First-principles data

Compound	Space group	Theory	Net magnetic moment [μB/atom]	lab value
CdCu2O2	#15	r2SCAN meta-GGA	0.00	-
MnLuC	#131	DFT (PBE)	0.00	-
Y4N2SeS2	#12	r2SCAN meta-GGA	0.00	-
B2 FeV	-	DFT (PBE)	0.40	saturation moment per atom = 0.49 μB (CuZn type, 0 K, ordered state)
Al2BaGeSi	#107	r2SCAN meta-GGA	0.00	-
Li3NiCu5Ge3	P4/nmm	r2SCAN meta-GGA	0.00	-
Zr4Cr3S8	#164	r2SCAN meta-GGA	0.77	-
CrFe3O6	#146	r2SCAN+U	0.20	-
ScLiS2	#141	r2SCANh	0.00	-
BiRbF4	#123	DFT (PBE)	0.00	-
CoScSi2	#63	r2SCAN meta-GGA	0.00	-
NaMnH3	Pm-3m	r2SCAN meta-GGA	0.81	-
Hf3As4P2S6	#12	r2SCAN+rVV10	0.00	-
Fe2SrSi2	#139	DFT (PBEsol)	0.00	-
Nb4KO6	#123	DFT (PBE)	0.00	-
Cu2MnSrAs2	#129	r2SCAN meta-GGA	0.00	-
ZnBa2Br4F2	#115	r2SCAN meta-GGA	0.00	-
AlIr4Fe3	#164	r2SCAN meta-GGA	0.20	-
Fe3ZnO6	#146	r2SCAN+U	0.00	-
RhThGe	#194	r2SCAN meta-GGA	0.00	-
Gd2Os5Ga9	I4/mmm	r2SCAN meta-GGA	0.00	-
Cs2AgBiBr6	Fm-3m	r2SCAN+rVV10	0.00	-
GaCo8Fe4Ge3	#221	r2SCAN meta-GGA	1.44	-
NbSeBr3	#13	r2SCAN+D4	0.00	-